Calculated properties

According to r2SCAN with HSE06 band edges, substitutional N on the O site in Hf7O16Zr (space group P-1, no. 2) (site 2i at 0.39 0.85 0.98) (remark: further charges may be stable) has a (2+/3+) triple donor level above the valence band of 1.17 eV, a (2+/3+) triple donor level below the conduction band of 4.42 eV, a (+/2+) double donor level above the valence band of 1.21 eV, a (+/2+) double donor level below the conduction band of 4.37 eV, a (0/+) donor level above the valence band of 1.25 eV and a (0/+) donor level below the conduction band of 4.33 eV.
According to HSE06, substitutional F on the O site in α-quartz GeO2 has a metastable (0/+) donor level above the valence band of 4.69 eV, a metastable (0/+) donor level below the conduction band of 0.78 eV, a metastable (-/0) acceptor level above the valence band of 3.80 eV and a metastable (-/0) acceptor level below the conduction band of 1.67 eV.